Simulation summary

[r²SCAN+rVV10] niobium film strained to the in-plane lattice constant of bare TiN(100), 3 monolayers: WF = 4.28 eV, closest film–substrate contact to N, first film layer = 2.14 Å, net atomic charge from Bader analysis, per first-layer atom = 0.27 e, surface-layer spin moment per atom, magnitude, from Hirshfeld analysis = 0.00 Bohr magnetons, d-band center of the top layer relative to the Fermi level = 0.76 eV
[r²SCAN-D4/SMD//B3LYP-D4] aqueous cleavage of the Si-O bond of SiF3-OSO2OH (a cluster model of SiO2 in sulfuric acid) by F⁻, 3 further explicit waters, etchant at 1 mol/L, associative path (remark: this method missed its lab check): relative Gibbs energy of TS4 (Si-O bond breaking, 25 °C, separated reactants set to zero) = -113.3 kJ/mol, ΔG of the product complex vs. separated reactants (25 °C) = -143.5 kJ/mol
[r²SCAN] non-polar orthorhombic (Pbcn) HfO2 with Sc on 3.12% of the cation sites and Ta on 3.12% of the cation sites, stress-free, one quasi-random Hf30ScTaO64 cell (remark: not checked against measurements): smallest of the three pseudocubic lattice parameters = 4.898 Å, intermediate axis length of the pseudocubic unit cell = 5.218 Å, longest pseudocubic lattice constant = 5.736 Å
[r²SCAN+rVV10] GaN:Zn,Si (4.17 and 4.17 cat%, respectively), layered hexagonal structure with the layers fixed flat, stress-free, one quasi-random Ga44Zn2Si2N48 cell: effective CN of N = 3.5, average length of bonds to N = 1.929 Å
[transition-state theory on r²SCAN+rVV10] low-density amorphous SiO2, one Kr atom, at one cell's bottleneck, in a ring of 9 Si and 9 O atoms, centred 2.76 Å from the nearest atom of the undisturbed glass, closest contact Kr to O 2.98 Å (remark: not checked against measurements; the glass is a bond-switching model; may hold only below about 10^5 Pa; uncertain by an order of magnitude or more; a real film may be far more permeable): log_10 of the 25 °C dilute-gas permeability through that cell, expressed in mol s⁻¹ m⁻¹ Pa⁻¹ = -15.4
[DD-PBE0] fluorine substituting for oxygen in amorphous gallium zinc oxide with Ga:Zn = 1:2, at an O site originally bonded to Zn at 1.90 Å, Zn at 1.92 Å, Zn at 1.95 Å, Zn at 2.04 Å (remark: a learned potential made the glass; not checked against measurements; one site in one model; the ion has left its site, so it's more like an interstitial near a neutral vacancy): charge-state transition level (+/-) under the CBM = 0.14 eV
[PBE0-D3(BJ)/SMD//B3LYP-D4] aqueous cleavage of the Si-Si bond of Si(OSiH3)2(SiH3)-SiH3 (a cluster model of silicon under its native oxide) by F⁻, 3 further explicit waters, etchant at 1 mol/L, associative path (remark: this method missed its lab check; rough, as its top isn't a saddle): Δ‡G at 25 °C (greatest increase from the reactants or any preceding local minimum) = 73.9 kJ/mol, common logarithm of the transition-state theory (TST) rate per bond per second in 1 molar etchant at 25 °C = -0.2
[rev-vdW-DF2] reaction Al(N(CH3)2)2(CH3)* → Al(N(CH3)2)(CH3)* + N(CH3)2* on Al-terminated γ-TiAl(110) (remark: this method puts whole depositions too far uphill): ΔE of reaction with adsorbates at infinite separation = 0.10 eV
[binary-encounter-Bethe (BEB) theory on Hartree-Fock orbitals with an ωB97M-V threshold] gaseous SeS, name: selenium monosulfide (remark: not checked against measurements): total ionization cross section at an incident electron energy of 10 eV = 0.172 Å², total ionization cross section at an incident electron energy of 12 eV = 0.863 Å², total ionization cross section at an incident electron energy of 15 eV = 2.16 Å², total ionization cross section at an incident electron energy of 20 eV = 4.13 Å², total ionization cross section at an incident electron energy of 30 eV = 6.39 Å², total ionization cross section at an incident electron energy of 50 eV = 7.77 Å²
[r²SCAN+rVV10] Br2 adsorption complex on fully NH-terminated TiN(111), the NH sitting in the following N layer positions, coverage 1.08 per nm², reacted: split into Br (on Ti) and Br (unbound), 1 Br-Br bond opened (remark: an idealized termination): total Bader charge of the atoms originally in the adsorbate = -1.23 e, Φ(with adsorbate) − Φ(without adsorbate) = 2.63 eV
[r²SCAN] O interstitial in amorphous In-Ga-Zn-O (In:Ga:Zn = 1:3:6), charge -2, as an oxide ion, with O bonded to Ga at 1.85 Å, Ga at 1.88 Å, Zn at 1.96 Å (remark: a learned potential made the glass): highest harmonic vibrational frequency of the defect atoms (host fixed) = 686 1/cm, Bader charge q_Bader of that O = -1.32 e
[RPBE//rev-vdW-DF2] Mo(C2H5)I3 adsorbed on the Mo(110) surface (remark: the same calculation in rev-vdW-DF2 missed its lab check; some starts fell apart, so it may be short-lived): formation energy ΔEf with respect to solid molybdenum and gaseous CH4, HI and H2 = -2.98 eV
[HSE06-D3(BJ)//r²SCAN+rVV10] Si(100)(2×1) saturated with one NH2/H pair per dimer (all NH2 on one side of the row), inhibitor layer of aniline (bound by aniline → C6H6N* + H*, opening a bond of the surface), 1.18 nm² cell (remark: r2SCAN+rVV10 missed its lab check on layers' densities and losses; this layer may not form): coverage-dependent reaction energy per added molecule (0 to 0.8 molecules per nm²) = -0.74 eV, coverage-dependent reaction energy per added molecule (0.8 to 1.7 molecules per nm²) = -0.94 eV, coverage-dependent reaction energy per added molecule (1.7 to 2.5 molecules per nm²) = -0.64 eV, coverage-dependent reaction energy per added molecule (2.5 to 3.4 molecules per nm²) = -0.01 eV
[HISS] an O dangling bond (backed by two Hf) near the interface of amorphous HfO2 on monolayer WSe2, 1.4 Å into the amorphous HfO2 from interface 2 (remark: one site in one model; one charge is only metastable; the same calculation in HSE06 missed its lab check): ε(0/-1) − E_VBM (monolayer WSe2) = -1.18 eV
[transition-state theory on optB88-vdW//r²SCAN+rVV10] non-crystalline HfO2 with 6.7 surface OH groups per square nanometer, reaction O-H* + Hf(OtBu)4 → O-Hf(OtBu)3* + tBuOH (Hf(OtBu)4 = tetrakis(tert-butoxo)hafnium) at a full inhibitor layer of bis(dimethylamino)dimethylsilane (bound by SiMe2(NMe2)2 + H* → SiC4H12N* + C2H7N; 1.7 per nm²), less one molecule per cell,, 1.19 nm² cell, gas at 10 Pa (remark: not checked against measurements; crowded by its periodic images; one patch of a glass that a learned potential made; with estimated vibrations): log10 of the net rate per site in s⁻¹ at 150 °C, for this reaction in the absence of competing ones = 3.9, log10 of the net rate per site in s⁻¹ at 250 °C, for this reaction in the absence of competing ones = 4.0, log10 of the net rate per site in s⁻¹ at 350 °C, for this reaction in the absence of competing ones = 3.1
[optB86b-vdW] 5-layer stack of WS2 in AbA CaC AbA BcB CbC stacking, sites lettered from the bottom, anions in capitals (remark: not checked against measurements): out-of-plane distance between the interfacial atomic planes of layers 1 and 2 from the bottom = 3.069 Å, out-of-plane distance between the interfacial atomic planes of layers 2 and 3 from the bottom = 3.067 Å, out-of-plane distance between the interfacial atomic planes of layers 3 and 4 from the bottom = 3.066 Å, out-of-plane distance between the interfacial atomic planes of layers 4 and 5 from the bottom = 3.076 Å